B3LYP predicts that Y$_{2}$Si$_{2}$O$_{7}$ (Fd-3m) has a computed band gap E$_{g}$ of 7.06 eV.

r2SCAN predicts that Ca$_{3}$SiN$_{3}$ (R-3) (on the lattice of Sr3SiN3) has an electron effective mass of 0.78 m_e.

PBEsol gives hafnium niobium nitride (Hf$_{3}$NbN$_{4}$) (Pmmm) an electronic DOS in a window of about ±0.4 eV centered on the Fermi energy of 0.323 states/eV per atom.

MACE-MPA-0 (machine-learned potential) predicts that L12 Pd$_{3}$Ti (Pm-3m) (-1.2% uniaxial strain along [111]) has a strain energy E$_{s}$ of 1.980 meV per atom and a uniaxial stress (tension positive) of -3.518 GPa.

PBEsol predicts that Ti$_{3}$NbCu$_{2}$ intermetallic (P4/mmm) has an electronic DOS in a window of about ±0.2 eV centered on the Fermi energy of 1.467 states/eV per atom.

HSE06 predicts that Ga4H4K3Rb (Pm) has a computed band gap E$_{g}$ of 0.00 eV.

r2SCAN+rVV10 gives Ge3Cl4Br2 (P-3m1) (on the lattice of Sn3Cl4Br2) a mean distance to the closest neighbouring atom of 2.810 Å and an average nearest-neighbor distance at the 6-coordinate Ge site of 2.824 Å.

r2SCAN gives potassium nickel oxide (K$_{4}$NiO$_{4}$) (C2/m) a largest local spin magnetic moment μ$_{spin}$ of 0.964 μ_B.

PET-OMAD-S (machine-learned potential) gives lanthanum palladium arsenide (La$_{2}$PdAs$_{2}$) (P6$_{3}$/mmc) (at 0.5 GPa) a V/N of 24.3 Å³/atom.

r2SCAN predicts that CrFe2Pt (I-4m2) (remark: doubtful) has an electronic DOS in a window of about ±0.2 eV centered on the Fermi energy of 0.792 states/eV per atom, an average Fermi velocity of 2.886 10⁵ m/s, a spin polarisation of the electronic states near the Fermi level of -56.13 %, a largest local spin magnetic moment μ$_{spin}$ of 3.118 μ_B and an orbital moment m$_{orb}$ of the most strongly magnetic element of 0.061 μ_B.

r2SCAN predicts that sodium copper manganese selenide (NaCuMnSe$_{2}$) (Cm) (-1.6% biaxial strain in the (001) plane) has a net magnetization of 0.00 Bohr magnetons per atom.

TM gives HfSnPtTe6 (P3m1) (at 3 GPa) a computed band gap E$_{g}$ of 0.00 eV.

WC predicts that RuPtCuAl intermetallic (F-43m) (remark: doubtful: the average over energy may be far from the value at the Fermi level itself, and can even change the other way) has an electronic DOS in a window of about ±0.2 eV centered on the Fermi energy of 1.321 states/eV per atom.

PBEsol predicts that Sc$_{2}$AsSe (Pmmn) has an electronic DOS in a window of about ±0.2 eV centered on the Fermi energy of 0.380 states/eV per atom, a VRH shear modulus G of 57.00 GPa, an E$_{VRH}$ of 141.1 GPa, a ν$_{VRH}$ of 0.238, a polycrystalline longitudinal sound velocity of 5.692 km s⁻¹ and a v$_{t}$ (polycrystal) of 3.337 km s⁻¹.

PBEsol gives Fe8Rh3Pt2Ni3 (Amm2) (on the lattice of Fe8Co3Pt2Ni3) a net magnetization of 1.45 Bohr magnetons per atom.

PBE0 gives silver phosphide (Ag$_{3}$P$_{11}$) (Cm) (-1.5% biaxial strain in the (001) plane) a computed band gap E$_{g}$ of 2.13 eV.